the gas-phase dissociation Ta(vinyl)Cl4 → Ta(vinyl)Cl3 + Cl / r2SCAN-D4//ωB97X-D3(BJ) (remark: not checked against measurements) / 0 K bond dissociation energy 3.82 eV
gas-phase dissociation InMe2(Me-amd) → InMe(Me-amd) + CH3, Me-amd: N,N'-dimethylacetamidinato / r2SCAN-D4//ωB97X-D3(BJ) (remark: not checked against measurements) / 0 K bond dissociation energy 2.49 eV
gas-phase dissociation SnCl2(NMe2)2 → SnCl(NMe2)2 + Cl / r2SCAN-D4//ωB97X-D3(BJ) (remark: not checked against measurements) / 0 K bond dissociation energy 3.42 eV
the gas-phase dissociation MoCl2(CO) → MoCl(CO) + Cl / ωB97M-V//ωB97X-D3(BJ) (remark: not checked against measurements; a ground state's spin is unsure) / 0 K bond dissociation energy 3.59 eV
the gas-phase dissociation Co(OH)2 → Co(OH) + OH / ωB97M-V//ωB97X-D3(BJ) (remark: not checked against measurements; spin-contaminated) / 0 K bond dissociation energy 4.25 eV
the gas-phase dissociation SiF(OMe)3 → SiF(OMe)2 + OCH3 / r2SCAN-D4//ωB97X-D3(BJ) (remark: not checked against measurements) / 0 K bond dissociation energy 4.98 eV
the gas-phase dissociation Ni(CO)3(N2) → Ni(CO)2(N2) + CO / ωB97M-V//ωB97X-D3(BJ) (remark: not checked against measurements) / 0 K bond dissociation energy 0.96 eV
gas-phase dissociation ZrCl2(NEtMe) → ZrCl(NEtMe) + Cl / PBE0-D3(BJ)//ωB97X-D3(BJ) (remark: not checked against measurements; a ground state's spin is unsure) / 0 K bond dissociation energy 5.34 eV